{"compound": "cubic MgNiIrZn", "space_group": "F-43m", "method": "DFT-r2SCAN", "n(Ni 3d) per atom summed over filled states": 9.0, "centroid of the occupied Ni 3d PDOS (E_F = 0) [eV]": -1.42, "n(Ir 5d) per atom summed over filled states": 8.7, "centroid of the occupied Ir 5d PDOS (E_F = 0) [eV]": -2.28, "n(Zn 3d) per atom summed over filled states": 10, "centroid of the occupied Zn 3d PDOS (E_F = 0) [eV]": -6.87}
{"compound": "rhombohedral Li4Pd3Si", "space_group": "R32", "method": "DFT-r2SCAN", "⟨q_Bader⟩(Li) [e]": 0.85, "⟨q_Bader⟩(Pd) [e]": -1.33, "⟨q_Bader⟩(Si) [e]": 0.59}